DFT results

| Compound | Case | Functional | Remark | Core-level F 1s binding energy (from the vacuum level of the adsorbate-free surface, calibrated to one measured line) [eV] |
|---|---|---|---|---|
| OH-terminated amorphous HfO2 (6.7 OH nm⁻²) | F atom (in CHF2; bonded to C) of reacted CF2 (turned into CHF2 (with H from the slab, on Hf and O)), at a coverage of 0.84/nm² | r2SCAN ΔSCF on r2SCAN+rVV10 geometries | its lab check passed, but had no case like this; one small patch, and a learned potential made the glass; other products may be lower | 691.46 |
| 4H-SiC(0001), with one OH on each top Si atom | F atom (in F5W; bonded to W) of the adsorbed product of the step O-H* + WF6 → O-WF5* + HF, coverage 1.02 per nm² | r2SCAN ΔSCF on r2SCAN+rVV10 geometries | its lab check passed, but had no case like this; an idealized termination; the product may have lower forms; less sure, as electrons probably drifted into a level that the hole pulls down | 689.99 |